Simulation summary

formula & space group & method & total magnetic moment per atom [μB per atom] & measured \\
\hline
orthorhombic Cr2 Cu1 I1 Te3 & Ima2 & DFT (r2SCAN) & 0.86 & Cr2 Cu1 I1 Te3 (spinel, Fd-3m): saturation moment per atom 0.586 μB \\
orthorhombic I1 K2 Mg1 Sb1 & Pmmn & optB86b-vdW & 0.00 & - \\